Calculations on Al₅NbPtTi (#25) with HSE06 yield a ΔEf of -0.6 eV atom⁻¹.
Calculations on ordered NbSe₀.₂₅S₀.₇₅ (#187) with PET-OMAD-S (machine-learned potential) yield a ΔEf of -1.0 eV atom⁻¹.
With r2SCAN, we obtain for BiI₃Mg₃ (#6) a ΔEf of -0.9 eV atom⁻¹.
Calculations on Ge₂Nb₂ScY (#99) with optB86b-vdW yield a ΔEf of -0.7 eV atom⁻¹.
With r²SCAN+D3(BJ), we obtain for In₂MgSr (#225) a ΔEf of -0.4 eV atom⁻¹.
Calculations on BaCaS2 (R-3m) with PBEsol+D3(BJ) yield a ΔEf of -2.3 eV atom⁻¹.
Calculations on GeN₄SiSn (#74) with PET-OMat-S (machine-learned potential) yield a ΔEf of -0.1 eV atom⁻¹.
Calculations on Cd₆S₃SeTe₂ (#5) with SevenNet-l3i5+D3(BJ) (machine-learned potential) yield a ΔEf of -0.5 eV atom⁻¹.
Calculations on Ga4SiGeS2 (I-4) with PBEsol yield a ΔEf of -0.3 eV atom⁻¹.
Calculations on CSi₂Sn₅ (#35) with MS-B86bl yield a ΔEf of 0.4 eV atom⁻¹.
With optB88-vdW, we obtain for AuSbSr (#187) a ΔEf of -0.9 eV atom⁻¹.
Calculations on CaFO₄Ru (#12) with LDA yield a ΔEf of -2.0 eV atom⁻¹.